DFT results

PBEsol ΔSCF on r²SCAN+rVV10 geometries run on bare monoclinic HfO2(001), surface Hf atom (bonded to 4 O, and to F of the adsorbate; 0.6 Å below the adsorbate-free surface's top heavy atom) beside reacted MoF6 (split into F4Mo (on Hf and O) and 2 × F (on Hf)), coverage 0.95 per nm² (remark: its lab check passed, but had no case like this; the surface is metastable, as it has a lower form; other products may be lower; less sure for a transition metal in a compound) finished: XPS chemical shift of Hf 4f7/2 from the substrate component = 0.11 eV